{"compound": "Cs2SiP2", "space_group": "Ibam, orthorhombic", "method": "r²SCAN+rVV10", "ΔEf [eV atom⁻¹]": -0.64}
{"compound": "Tl2TiF6", "space_group": "P-3m1, trigonal", "method": "hybrid DFT (HSE06)", "theoretical Eg (direct) [eV]": 5.79, "theoretical density [g/cm3]": 6.09, "decomposition energy (negative if stable) [meV per atom]": -20}
{"compound": "BaMgGa", "space_group": "Pnma, orthorhombic", "method": "r²SCAN, from the Fermi surface", "direction-averaged plasma frequency [eV]": 2.64}
{"compound": "NaCrTiS4", "space_group": "Pm", "method": "r²SCAN+rVV10", "electron DOS mass [m_e]": 2.11, "effective electron mass mn* in the direction of lowest mass [m_e]": 0.26, "m*e along the heaviest axis [m_e]": 23.56, "vertical energy gap from the conduction band edge to the next band up [eV]": 0.13, "m*_DOS,h [m_e]": 1.42, "effective hole mass mh* along the direction of smallest mass [m_e]": 0.34}